DFT results

Crystal	Symmetry	System	Theory	Remark	Result
L10 FePt	P4/mmm	dilute P solute	r²SCAN	it replaces Fe; with a chemical potential of -0.43 eV for the replaced atom	heat of solution ΔH_sol from the pure element 0.06 eV
(010) ScAlN2 surface	Pmc21, orthorhombic	top layer ScN, then Al	r²SCAN	-	outward relaxation of surface N atoms relative to the slab center -0.07 Å; outward relaxation of surface Sc atoms relative to the slab center -0.07 Å
AgScP2S6	P-31c, trigonal	N_{S}, at the defect's most favorable μ limit	r²SCAN+rVV10 with HSE06 band edges	further charges may be stable	E_form (EF at midgap) 1.50 eV
Cu2Zn0.5Fe0.5GeSe4	I-42m, tetragonal	random-alloy phase	r²SCAN	-	mean absolute spin magnetic moment within Fe atomic spheres 3.27 Bohr magnetons
In4AsP3	Amm2, orthorhombic	Se_{P}, 4d position, fractional coordinates 0, 0.25, 0.62	HSE06	-	ε(0/+) − Ev 1.10 eV; Ec − ε(0/+) 0.00 eV
Nb2Pt3	Immm	-	r²SCAN	-	minimum Nb–Pt interatomic distance 2.77 Å; smallest platinum–platinum separation d_min 2.80 Å
monoclinic double perovskite Sr2CaMoO6	-	Co_{Mo}	r²SCAN with HSE06 band edges	-	ε(0/+) − Ev 0.99 eV; Ec − ε(0/+) 2.80 eV; ε(-/0) − Ev 1.32 eV; Ec − ε(-/0) 2.46 eV; ε(2-/-) − Ev 2.18 eV; Ec − ε(2-/-) 1.60 eV
(111) Cu2ZnSiTe2Se2 surface	Fmm2, orthorhombic	top layer a half-occupied layer of Zn, then Te, from the bulk band edges	HSE06	-	VBM depth below vacuum 4.75 eV
Ti2In5	P4/mbm, tetragonal	neutral V_{Ti}, titanium-rich environment	r²SCAN	-	E_f 1.39 eV
HfS2 (hafnium disulfide)	Fd-3m, cubic	V_{S}	DD-RSH-CAM	further charges may be stable	ε(+/2+) − Ev 1.65 eV; Ec − ε(+/2+) 0.02 eV; ε(0/+) − Ev 1.67 eV; Ec − ε(0/+) 0.00 eV
(110) Mg2Ir5AlB2 surface	P4/mbm, tetragonal	top layer MgIr2, then B	r²SCAN	-	electron work function 4.82 eV
ZnS (zinc sulfide)	F-43m, cubic	Ga_{i} migration, zinc-blende, q = +1	r²SCAN	-	3D migration energy barrier Em 0.35 eV
ErMoO4Cl	C2/m	Mg on Er's site	HSE06	4f levels left out	ε(0/+) − Ev 0.60 eV; Ec − ε(0/+) 3.16 eV; ε(-/0) − Ev 1.12 eV; Ec − ε(-/0) 2.64 eV
(001) BaPtAuSn2 surface	P4/nmm, tetragonal	top layer a half-occupied layer of Au, then Sn	r²SCAN	-	electron work function 4.36 eV
zircon (ZrSiO4)	-	N_{O}-N_{O}	PBE0	-	ε(0/+) − Ev 2.93 eV; ε(2-/0) − Ev 3.75 eV
(001) weberite-type Ag2NiGaF7 surface	-	top layer F, then 2 F, from the bulk band edges	r²SCAN+U	-	EA 4.75 eV
(001) DyAgSe2 surface	P212121, orthorhombic	top layer Se, then DyAg, Se and Se	r²SCAN	-	outward relaxation of surface Se atoms relative to the slab center 0.08 Å
In4As3Se	I-42m, tetragonal	-	r²SCAN+rVV10	-	minimum In–As interatomic distance 2.65 Å; minimum In–Se interatomic distance 2.75 Å
YSc2In3Se6	C2/m	Mg on Sc's site, in the growth that favours it most	r²SCAN+rVV10 with HSE06 band edges	-	E_form at the VBM (q = 0) 0.16 eV; E_form at the VBM (q = -1) 0.16 eV
(01-18) Sc4Pd2AuZn surface	R-3m, rhombohedral	top layer Pd, then Sc4AuZn	r²SCAN	-	γ_surf 1.28 J/m²
(110) La11Y5O24 surface	C2, monoclinic	top layer LaO2, then La3O4, from the bulk band edges	r²SCAN	-	EA 0.59 eV
(0001) HfRu3Ga2 surface	P-3m1, trigonal	top layer Ru, then Ga	r²SCAN	-	electron work function 4.58 eV
(101) AuSb2F12 surface	P-1, triclinic	top layer 2 F, then F, from the bulk band edges	HSE06	-	EA 7.03 eV
3R-copper aluminum oxide	-	N_{O}, at the defect's most favorable μ limit	r²SCAN with HSE06 band edges	further charges may be stable	E_form (EF at midgap) 3.23 eV